Computed values

HSE06 + SOC gives the In₀.₃₇₅Ga₀.₆₂₅As₀.₈₇₅Sb₀.₁₂₅/In₀.₁₂₅Al₀.₀₆₂₅Ga₀.₈₁₂₅As₀.₅₆₂₅Sb₀.₄₃₇₅ interface, strained to InP (001) a conduction band offset (In₀.₁₂₅Al₀.₀₆₂₅Ga₀.₈₁₂₅As₀.₅₆₂₅Sb₀.₄₃₇₅ relative to In₀.₃₇₅Ga₀.₆₂₅As₀.₈₇₅Sb₀.₁₂₅) of 0.352 eV, a valence band offset (In₀.₃₇₅Ga₀.₆₂₅As₀.₈₇₅Sb₀.₁₂₅ relative to In₀.₁₂₅Al₀.₀₆₂₅Ga₀.₈₁₂₅As₀.₅₆₂₅Sb₀.₄₃₇₅) of -0.153 eV, a calculated bandgap of In₀.₃₇₅Ga₀.₆₂₅As₀.₈₇₅Sb₀.₁₂₅ of 0.502 eV and a calculated bandgap of In₀.₁₂₅Al₀.₀₆₂₅Ga₀.₈₁₂₅As₀.₅₆₂₅Sb₀.₄₃₇₅ of 0.700 eV.
HSE06 + SOC gives the In₀.₂₅Ga₀.₇₅As₀.₁₂₅Sb₀.₈₇₅/AlSb interface, strained to GaSb (001) a conduction band offset (AlSb relative to In₀.₂₅Ga₀.₇₅As₀.₁₂₅Sb₀.₈₇₅) of 0.665 eV, a valence band offset (In₀.₂₅Ga₀.₇₅As₀.₁₂₅Sb₀.₈₇₅ relative to AlSb) of 0.430 eV, a calculated bandgap of In₀.₂₅Ga₀.₇₅As₀.₁₂₅Sb₀.₈₇₅ of 0.361 eV and a calculated bandgap of AlSb of 1.46 eV.
HSE06 + SOC predicts that the In₀.₅Al₀.₁₈₇₅Ga₀.₃₁₂₅As/In₀.₇₅Ga₀.₂₅As₀.₁₂₅P₀.₈₇₅ interface, strained to InP (001) has a conduction band offset (In₀.₇₅Ga₀.₂₅As₀.₁₂₅P₀.₈₇₅ relative to In₀.₅Al₀.₁₈₇₅Ga₀.₃₁₂₅As) of 0.0954 eV, a valence band offset (In₀.₅Al₀.₁₈₇₅Ga₀.₃₁₂₅As relative to In₀.₇₅Ga₀.₂₅As₀.₁₂₅P₀.₈₇₅) of 0.204 eV, a calculated bandgap of In₀.₅Al₀.₁₈₇₅Ga₀.₃₁₂₅As of 0.931 eV and a calculated bandgap of In₀.₇₅Ga₀.₂₅As₀.₁₂₅P₀.₈₇₅ of 1.23 eV.
HSE06 + SOC gives the InGaAs (In fraction 0.75)/InP interface, strained to InP (001) a conduction band offset (InP relative to In₀.₇₅Ga₀.₂₅As) of 0.428 eV, a valence band offset (In₀.₇₅Ga₀.₂₅As relative to InP) of 0.508 eV, a calculated bandgap of In₀.₇₅Ga₀.₂₅As of 0.448 eV and a calculated bandgap of InP of 1.38 eV.
HSE06 + SOC predicts that In0.1875Ga0.8125As0.0625Sb0.9375/Al0.6875Ga0.3125Sb on GaSb(001) has a conduction band offset (Al₀.₆₈₇₅Ga₀.₃₁₂₅Sb relative to In₀.₁₈₇₅Ga₀.₈₁₂₅As₀.₀₆₂₅Sb₀.₉₃₇₅) of 0.621 eV, a valence band offset (In₀.₁₈₇₅Ga₀.₈₁₂₅As₀.₀₆₂₅Sb₀.₉₃₇₅ relative to Al₀.₆₈₇₅Ga₀.₃₁₂₅Sb) of 0.335 eV, a calculated bandgap of In₀.₁₈₇₅Ga₀.₈₁₂₅As₀.₀₆₂₅Sb₀.₉₃₇₅ of 0.380 eV and a calculated bandgap of Al₀.₆₈₇₅Ga₀.₃₁₂₅Sb of 1.34 eV.
HSE06 + SOC predicts that the CdSe/CdSeTe (Te fraction 0.25) interface, strained to ZnTe (001) has a conduction band offset (CdSe₀.₇₅Te₀.₂₅ relative to CdSe) of 0.100 eV, a valence band offset (CdSe relative to CdSe₀.₇₅Te₀.₂₅) of -0.345 eV, a calculated bandgap of CdSe of 1.38 eV and a calculated bandgap of CdSe₀.₇₅Te₀.₂₅ of 1.14 eV.
HSE06 + SOC gives the AlGaN (Al fraction 0.625)/AlGaN (Al fraction 0.375) interface, strained to Al₀.₆₂₅Ga₀.₃₇₅N (0001) a conduction band offset (Al₀.₃₇₅Ga₀.₆₂₅N relative to Al₀.₆₂₅Ga₀.₃₇₅N) of -0.327 eV, a calculated bandgap of Al₀.₆₂₅Ga₀.₃₇₅N of 4.61 eV and a calculated bandgap of Al₀.₃₇₅Ga₀.₆₂₅N of 4.09 eV.
HSE06 + SOC predicts that the GaPSb (Sb fraction 0.5)/AlP interface, strained to GaAs₀.₆₀₅P₀.₃₉₅ (110) has a conduction band offset (AlP relative to GaP₀.₅Sb₀.₅) of -0.0660 eV, a valence band offset (GaP₀.₅Sb₀.₅ relative to AlP) of 1.50 eV, a calculated bandgap of GaP₀.₅Sb₀.₅ of 0.706 eV and a calculated bandgap of AlP of 2.14 eV.
a dielectric-dependent hybrid + SOC gives the PbZr₀.₅Ti₀.₅O₃/CaHf₀.₅Sn₀.₅O₃ interface, strained to YLuO₃ (001) (remark: this method failed a lab check: barrier for electrons) a conduction band offset (CaHf₀.₅Sn₀.₅O₃ relative to PbZr₀.₅Ti₀.₅O₃) of 1.79 eV.
HSE06 + SOC gives the GaAsSb (Sb fraction 0.375)/InGaAs (In fraction 0.5) interface, strained to In₀.₃₇₅Al₀.₆₂₅As (001) a conduction band offset (In₀.₅Ga₀.₅As relative to GaAs₀.₆₂₅Sb₀.₃₇₅) of -0.366 eV, a valence band offset (GaAs₀.₆₂₅Sb₀.₃₇₅ relative to In₀.₅Ga₀.₅As) of 0.304 eV, a calculated bandgap of GaAs₀.₆₂₅Sb₀.₃₇₅ of 0.766 eV and a calculated bandgap of In₀.₅Ga₀.₅As of 0.703 eV.
HSE06 + SOC predicts that In0.4375Ga0.5625As/In0.375Al0.625As0.5Sb0.5 on In0.5Al0.5As(001) has a conduction band offset (In₀.₃₇₅Al₀.₆₂₅As₀.₅Sb₀.₅ relative to In₀.₄₃₇₅Ga₀.₅₆₂₅As) of 0.926 eV, a valence band offset (In₀.₄₃₇₅Ga₀.₅₆₂₅As relative to In₀.₃₇₅Al₀.₆₂₅As₀.₅Sb₀.₅) of -0.308 eV, a calculated bandgap of In₀.₄₃₇₅Ga₀.₅₆₂₅As of 0.645 eV and a calculated bandgap of In₀.₃₇₅Al₀.₆₂₅As₀.₅Sb₀.₅ of 1.26 eV.
HSE06 + SOC predicts that the SiGe (Ge fraction 0.25)/SiGe (Ge fraction 0.375) interface, strained to Si₀.₇₅Ge₀.₂₅ (001) has a conduction band offset (Si₀.₆₂₅Ge₀.₃₇₅ relative to Si₀.₇₅Ge₀.₂₅) of 0.0811 eV, a valence band offset (Si₀.₇₅Ge₀.₂₅ relative to Si₀.₆₂₅Ge₀.₃₇₅) of -0.126 eV, a calculated bandgap of Si₀.₇₅Ge₀.₂₅ of 1.02 eV and a calculated bandgap of Si₀.₆₂₅Ge₀.₃₇₅ of 0.976 eV.
HSE06 + SOC gives the InAlAs (In fraction 0.75)/InGaSb (In fraction 0.1875) interface, strained to In₀.₇₅Al₀.₂₅As (110) a conduction band offset (In₀.₁₈₇₅Ga₀.₈₁₂₅Sb relative to In₀.₇₅Al₀.₂₅As) of 0.504 eV, a valence band offset (In₀.₇₅Al₀.₂₅As relative to In₀.₁₈₇₅Ga₀.₈₁₂₅Sb) of -0.969 eV, a calculated bandgap of In₀.₇₅Al₀.₂₅As of 0.848 eV and a calculated bandgap of In₀.₁₈₇₅Ga₀.₈₁₂₅Sb of 0.382 eV.
HSE06 + SOC gives the ZnSeTe (Te fraction 0.5)/Zn₀.₉₃₇₅Mg₀.₀₆₂₅S₀.₃₁₂₅Se₀.₆₈₇₅ interface, strained to GaAs (001) a conduction band offset (Zn₀.₉₃₇₅Mg₀.₀₆₂₅S₀.₃₁₂₅Se₀.₆₈₇₅ relative to ZnSe₀.₅Te₀.₅) of -0.311 eV, a valence band offset (ZnSe₀.₅Te₀.₅ relative to Zn₀.₉₃₇₅Mg₀.₀₆₂₅S₀.₃₁₂₅Se₀.₆₈₇₅) of 0.916 eV, a calculated bandgap of ZnSe₀.₅Te₀.₅ of 1.92 eV and a calculated bandgap of Zn₀.₉₃₇₅Mg₀.₀₆₂₅S₀.₃₁₂₅Se₀.₆₈₇₅ of 2.52 eV.
HSE06 + SOC predicts that the In₀.₁₈₇₅Ga₀.₈₁₂₅As₀.₂₅Sb₀.₇₅/AlAsSb (Sb fraction 0.875) interface, strained to GaSb (001) has a conduction band offset (AlAs₀.₁₂₅Sb₀.₈₇₅ relative to In₀.₁₈₇₅Ga₀.₈₁₂₅As₀.₂₅Sb₀.₇₅) of 0.770 eV, a valence band offset (In₀.₁₈₇₅Ga₀.₈₁₂₅As₀.₂₅Sb₀.₇₅ relative to AlAs₀.₁₂₅Sb₀.₈₇₅) of 0.425 eV, a calculated bandgap of In₀.₁₈₇₅Ga₀.₈₁₂₅As₀.₂₅Sb₀.₇₅ of 0.313 eV and a calculated bandgap of AlAs₀.₁₂₅Sb₀.₈₇₅ of 1.51 eV.
a dielectric-dependent hybrid + SOC gives the KTaO₃/CaSnO₃ interface, strained to GdScO₃ (001) (remark: this method failed a lab check: barrier for electrons) a conduction band offset (CaSnO₃ relative to KTaO₃) of 0.568 eV.